## an isolated pair of neutral Al and Y atoms, lowest electronic state found, relative to the separate atoms
scalar-relativistic r²SCAN results
remark: not checked against measurements
energy relative to the separated atoms at R = 1.1 Å: 73.16 eV
energy relative to the separated atoms at R = 1.2 Å: 49.47 eV
energy relative to the separated atoms at R = 1.3 Å: 32.95 eV
energy relative to the separated atoms at R = 1.4 Å: 21.97 eV
energy relative to the separated atoms at R = 1.5 Å: 14.70 eV
energy relative to the separated atoms at R = 1.6 Å: 9.862 eV

## w-LiI with a 180° domain wall on (21-30), IDB*-type boundary kinked every 2½ cells, advancing by displacement of its kinks
r²SCAN+rVV10 results
remark: not checked against measurements; small changes of the gap are unreliable
calculated bandgap (of a single domain, on the supercell's k-mesh): 5.04 eV
calculated bandgap (with the walls, on the supercell's k-mesh): 5.00 eV
E_VBM − E_VBM(single domain): 0.04 eV
CBO relative to a single domain: 0.01 eV

## monoclinic HfO2 (space group P21/c), interstitial F next to interstitial H, net spin 1 μB at charge -1 and 0 μB at charge -2, in a metastable form at charge -2
HSE06 results
remark: one charge is never the lowest (negative U); the pair isn't bound at some charges; one charge would lose its carrier to a band; the host also self-traps holes; such values missed their lab check
emission FWHM at 0 K for hole capture in charge state -2: 0.47 eV

## SiH2F2 adsorbed on Ir(211)
detailed balance with unit sticking on rev-vdW-DF2 results
remark: this method missed its lab check on binding energies; some starts fell apart, so it may be short-lived
log10(k_des/s⁻¹) at 200 °C: 12.2
log10(k_des/s⁻¹) at 300 °C: 12.6
log10(k_des/s⁻¹) at 400 °C: 12.8

## amorphous In2O3, In atom (bonded to 5 O; to 6 O without the defect; 2.69 Å from the defect) at an O vacancy (charge +2; the missing O was bonded to 3 In; nearest metals In at 2.5 Å, In at 2.7 Å, In at 2.8 Å, In at 2.9 Å and In at 3.6 Å)
r2SCAN results
remark: not checked against measurements; a learned potential made the glass; without the cell's charged background, about 0.2 eV higher per unit of positive charge; with the core hole its sign may differ
initial-state indium 1s core-electron binding energy minus its mean value in the film without defects: 0.07 eV
change in the atom's initial-state In 1s binding energy on introducing the defect: 0.32 eV

## gas-phase dissociative electron attachment e⁻ + Ta(NtBu)Cl → Ta(NtBu)⁻ + Cl
PBE0-D3(BJ)//ωB97X-D3(BJ) results
remark: not checked against measurements
0 K thermochemical threshold energy: 4.07 eV

## CH2CHCH2 dissociation into CH2CH and CH2 on the Ni-terminated (100) surface of δ-Ni2Si (lattice axes b < a < c)
harmonic transition-state theory on rev-vdW-DF2 results
remark: this method missed its lab check on barriers
decadic logarithm of the forward rate coefficient in s⁻¹ at 200 °C: 0.1
decadic logarithm of the forward rate coefficient in s⁻¹ at 300 °C: 2.2
decadic logarithm of the forward rate coefficient in s⁻¹ at 400 °C: 3.8
log10 k_b (s⁻¹ per site, unit coverages) at 300 °C: 9.5

## pair of neutral V and Ga atoms in vacuum, lowest-energy state found, zero impact parameter, as a function of c.m. collision energy
scalar-relativistic MP2 results
remark: not checked against measurements; far from CCSD(T), as second order isn't enough
r_min(E = 3 eV): 1.741 Å

## wurtzite GaN (space group P63mc), B on Ga's site next to interstitial F, in its lowest form at each charge
DD-r²SCAN results
remark: not checked against measurements
relaxation volume in charge state -1 with the Fermi level at the valence band maximum: 2.3 Å³
relaxation volume ΔV_rel of the -1 charge state, Fermi energy at the conduction band edge: -3.7 Å³
sensitivity of the defect formation energy to biaxial tensile strain in the (001) plane, charge state -1, electron chemical potential at the VBM: 270 meV/%
strain derivative of the defect formation energy under uniaxial tension along [100], charge state -1, Fermi level at the VBM: 91 meV/%

## one Ni atom on free-standing monolayer 1H-MoS2 with two S vacancies, one in each face and as close as they can be, at 6% biaxial tension
RPBE on r²SCAN+rVV10 geometries results
remark: not checked against measurements; the saddle is unconfirmed; a lower path may be missing; leaving the opening costs more
barrier to cross the sheet from its landing position: 0.01 eV

## Mo adatom on free-standing O-doped 1H-MoSe2 monolayer (one upper-face Se replaced by O), adsorption from the upper side, relaxed
r²SCAN+rVV10 results
remark: this method missed its lab check
height above the mid-plane of the sheet: 2.27 Å

## gallium zinc oxide (amorphous, 2 Ga per 1 Zn), O atom (of those within 4 Å) whose 1s level changes most at an O vacancy holding one H (charge +1)
LAK on r²SCAN geometries results
remark: such values missed their lab check; a learned potential made the glass; some sites include a lasting rearrangement of the glass
absolute value of C_Q(¹⁷O), averaged over 6 sites: 4.44 MHz
min abs(C_Q) of ¹⁷O over 6 sites: 2.36 MHz
¹⁷O NMR quadrupolar coupling magnitude abs(C_Q), highest of 6 sites: 6.09 MHz
1σ variation over 6 sites in the unsigned ¹⁷O NMR quadrupolar coupling C_Q: 1.51 MHz

## indium gallium oxide (amorphous, 2 In per 1 Ga), In atom (neighbours O at 2.07, 2.08, 2.19, 2.20 and 2.24 Å; nearest metal Ga at 3.28 Å; 2.59 Å from the defect) at an O vacancy (charge +2; the missing O was bonded to 2 In and 1 Ga; nearest metals Ga at 1.8 Å, In at 2.5 Å, In at 2.6 Å, In at 2.9 Å and In at 3.4 Å)
r2SCAN results
remark: such values missed their lab check, which had only other elements; a learned potential made the glass; includes a lasting rearrangement of the glass
¹¹⁵In quadrupolar coupling constant C_Q: 213 MHz
η (EFG): 0.80

## bare bixbyite Y2O3(111), etch step HCl(g) → Cl (on 3 Y) + H (on 1 O) (HCl splitting its H-Cl bond, starting over Y and O), 1.94 nm² cell
r²SCAN+rVV10 results
remark: not checked against measurements
product energy relative to the separated reactants: -3.51 eV

## the gas-phase reaction SnH3I → SnH3 + I
ωB97M(2)//PBE0-D3(BJ) results
bond strength as the dissociation enthalpy at T = 298 K: 273.3 kJ/mol

## rutile TiO2 (space group No. 136), V_O-Al_Ti, charge +2, spin 1/2, about C1 symmetry, nucleus: Al with 5 O at 1.77 to 1.92 Å, part of the defect, 1.92 Å from the atom with the most spin
DD-PBE0 on HSE06 geometries results
²⁷Al quadrupolar coupling constant: 7.12 MHz
Voronoi spin population of the atom: -0.008 electrons